Within transition-state theory on r²SCAN+rVV10 (no better than guessing on published processes), the initial uptake of RuO4 after the inhibitor (dimethylamino)trimethylsilane (100 Pa; a full layer wherever it stays) on bare Cu(111) vs. methylated a-SiO₂ as a SiOCH model (2.8 nm⁻² Si-CH₃, 1.4 nm⁻² OH) (under 10 Pa of precursor) (remark: this method missed its lab check on sticking probabilities; first steps on ideal surfaces, not a film's selectivity; one patch of a glass that a learned potential made; the slab may have a lower form; this approach missed its lab check on selectivity; uptake on Cu(111) may be too high; uptake on SiOCH is rough) is found to have a log10 of the uptake selectivity for Cu(111) over SiOCH (ratio of rates) at 150 °C of 12.6, a log10 of the uptake selectivity for Cu(111) over SiOCH (ratio of rates) at 250 °C of 11.0 and a log10 of the uptake selectivity for Cu(111) over SiOCH (ratio of rates) at 350 °C of 10.7. MoO2Cl2 adsorbed on a full inhibitor layer of butanethiol (bound by BuSH + OH* → C4H9S* + H2O; 5.2 per nm²) on a-InGaZnO₄ (6.9 OH/nm²) (1.16 nm² supercell) was studied in optB88-vdW//r²SCAN+rVV10 (remark: not checked against measurements; one patch of a glass that a learned potential made; the slab has a lower form), where its energy change on adsorption of the intact molecule (negative if bound) equals -0.55 eV. the gas-phase dissociative ionization e⁻ + ZrCl4(thf) → ZrCl4⁺ + THF + 2 e⁻ (thf: tetrahydrofuran) was studied in ωB97M-V//ωB97X-D3(BJ) (remark: not checked against measurements), where its 0 K thermochemical limit for the reaction equals 12.27 eV. Within r²SCAN+rVV10, wurtzite GaN doped with 8.33% In on the cation sites ((0001)-oriented film at -1% biaxial strain, single Ga₄₄In₄N₄₈ special quasirandom structure) (remark: not checked against measurements) is found to have a lattice parameter a of 3.175 Å and a unit-cell edge c of 5.244 Å. An In atom (neighbours O at 2.06, 2.10, 2.11 and 2.12 Å; H at 2.41 Å; nearest metal In at 3.48 Å; 2.41 Å from the defect) at an O vacancy holding two H (charge +1; as two H on metals; the missing O was bonded to 3 In; nearest metals In at 2.1 Å, In at 2.1 Å, In at 2.2 Å, Zn at 3.3 Å and Zn at 3.4 Å) in amorphous indium-zinc oxide (5:1 In:Zn) was studied in LAK on r²SCAN geometries (remark: a learned potential made the glass; the structure isn't a minimum in HSE06; this form is never the stable one in HSE06), where its integrated s spin density within the atom's PAW sphere equals -0.004 electrons, its p-orbital spin population in the atom's PAW sphere equals -0.001 electrons and its local d spin magnetization in the PAW sphere equals 0.005 electrons. An O atom (bonded to 1 Ga and 3 Zn; 2.61 Å from the defect) at interstitial H (charge -1; as H on metal; nearest metals Ga at 1.6 Å, Zn at 1.9 Å, Zn at 2.3 Å, In at 3.0 Å and Zn at 3.2 Å) in amorphous oxide with a metal composition of In:Ga:Zn = 1:1:2 was studied in LAK on r²SCAN geometries (remark: such values missed their lab check; a learned potential made the glass; usually not the lowest form at this charge; includes a lasting rearrangement of the glass), where its ¹⁷O quadrupolar coupling constant C_Q equals -4.17 MHz. Within r²SCAN on HSE06 geometries, S on N's site in beta-Si3N4 (P63/m) (charge -2, spin 1/2, on the N site with 3 Si at a mean 1.74 Å, about C1 symmetry, nucleus: N with 3 Si at 1.71 to 1.80 Å, 1.8 Å from the atom with the most spin) (remark: this charge is never the stable one) is found to have a quadrupolar coupling constant CQ for nitrogen-14 of -2.35 MHz and a spin-up minus spin-down electron count in the atom's Voronoi cell of 0.074 electrons. Within rev-vdW-DF2, the surface reaction NO(ads) → N(ads) + O(ads) on Si-terminated Mo₃Si(110) (remark: the saddle has no imaginary mode on a rigid slab) is found to have a N–O distance in the transition state, breaking bond of 1.46 Å, a Bader charge on the adsorbate in the transition state (net) of -1.63 e and a ZPVE correction to the forward barrier height of -0.06 eV. Within transition-state theory on RPBE with PBEsol's prefactor, a single Cu adatom on Cu(100) with Mn in a quarter of its top layer (remark: not checked against measurements; the added element's arrangement is assumed; the prefactor is assumed, and may be tenfold off) is found to have an exchange frequency per pathway with a surface atom at 25 °C of 0.11 s⁻¹, an exchange frequency per pathway with a surface atom at 100 °C of 58 s⁻¹, an exchange frequency per pathway with a surface atom at 250 °C of 73000 s⁻¹ and an exchange frequency per pathway with a surface atom at 400 °C of 3.9e+06 s⁻¹. Within HISS, interstitial H in amorphous In-Ga-Zn oxide (In:Ga:Zn = 1:4:1) (174-atom sample no. 3, Fermi level at the conduction band minimum, against ½H2) (remark: a learned potential made the glass; not checked against measurements) is found to have a defect formation energy at the lowest-energy site, q = +1 of 0.10 eV and a most-stable-site formation energy (charge -1, only hydridic H counted at -1) of -0.22 eV. An ordered alloy with Mg substituting for 1 of 8 Al atoms in aluminium nitride (AlN) (P6₃mc, no. 186) (wurtzite-type, uncharged Al₇MgN₈ cell in space group P3m1, under pure shear stress along [-12-10] on (10-10), remaining stresses relaxed) was studied in HSE06 on r²SCAN geometries (remark: on a coarse k-mesh that may miss the band edges), where its Eg at the highest stress reached in r2SCAN (highest filled to lowest empty state, 0 if the impurity supplies carriers) equals 0.54 eV. the reaction MoO2(acac)2* → MoO2(CH3C(O)CC(CH3)O)(acac)* + H* on Mo(110) precovered with 9.1 H per nm² (1.75 nm² cell, acac: acetylacetonate) was studied in optB88-vdW//rev-vdW-DF2 (remark: the same calculation in rev-vdW-DF2 missed its lab check on clean surfaces' barriers), where its activation energy from the adsorbed reactant equals 0.71 eV, its transition-state energy referenced to the vapor-phase reactant equals -4.88 eV and its ΔEa,app (covered − clean), with gas-phase reference states equals 0.39 eV. the homogeneous gas reaction in which MoOCl₄ and Si₂H₆ swap ligands to yield MoH(O)Cl₃ and SiH₃SiH₂Cl was studied in transition-state theory with Eckart tunneling on CCSD(T)//ωB97X-D3(BJ) (remark: not checked against measurements; part of the path wasn't followed, so the barrier may be higher; its basis overbinds saddles with such heavy atoms, so the barrier is probably too low), where its log10 k at 100 °C (high-pressure limit, k in cm³ molecule⁻¹ s⁻¹) equals -24.3, its log10 k at 200 °C (high-pressure limit, k in cm³ molecule⁻¹ s⁻¹) equals -22.2, its log10 k at 300 °C (high-pressure limit, k in cm³ molecule⁻¹ s⁻¹) equals -20.8 and its log10 k at 400 °C (high-pressure limit, k in cm³ molecule⁻¹ s⁻¹) equals -19.8. Within rev-vdW-DF2, SiI₃N(CH₃)₂ on Si-terminated h-MoSi₂(10-11) (remark: this method missed its lab check) is found to have an adsorbate binding energy (negative = attractive) of -0.86 eV and a formation energy relative to CH₄(g), NH₃(g), SiH₄(g), HI(g) and H₂(g) of -1.52 eV. Within transition-state theory on r²SCAN+rVV10, the reaction MoO2Cl2 → MoO2Cl* + Cl* at a full inhibitor layer of acetylacetone (enol) (bound by Hacac → C5H7O2* + ½ H2; 2.5 per nm²), less one molecule per cell, on clean Ru(0001) (1.57 nm² surface unit cell, gas-phase pressure of 10 Pa) (remark: not checked against measurements; an upper limit; with estimated vibrations) is found to have a log10 γ (γ = reaction probability per collision) at 400 °C of 0.0. the Ti–Rb pair (neutral atoms, isolated) (lowest state found, referenced to the free atoms) was studied in scalar-relativistic LDA (remark: not checked against measurements), where its interaction energy ΔE_int at 0.6 Å equals 805.4 eV, its interaction energy ΔE_int at 0.7 Å equals 496.0 eV, its interaction energy ΔE_int at 0.8 Å equals 312.3 eV, its interaction energy ΔE_int at 0.9 Å equals 197.5 eV, its interaction energy ΔE_int at 1 Å equals 127.8 eV and its interaction energy ΔE_int at 1.1 Å equals 84.56 eV.